Simulation summary

Compound, Space group, Theory, Result
YCoAl11, "C2/m, #12", r²SCAN, spectral width of the hyperbolic regime 0.00 eV; mean imaginary part of the interband dielectric function from 800 to 2500 nm 79
K3Ag2Br7, "I4/mmm, #139", r2SCAN+rVV10, ΔH_f -1.2 eV/atom
Hf3Zr7, "Immm, #71", r²SCAN, N_5d(E_F) of Hf in states/(eV·Hf atom) 0.92; N_4d(E_F) of Zr in states/(eV·Zr atom) 0.95
NiAsP, "Pmn21, #31", r²SCAN, unscreened free-electron (Drude) plasma energy 3.46 eV; unscreened plasma energy (minimum over polarisation directions) 3.12 eV; lowest plasmon energy 21.28 eV; solar absorptivity of the opaque material 45 %; visible light transmittance of a 10 nm film 14 %; spectral width of the hyperbolic regime 0.00 eV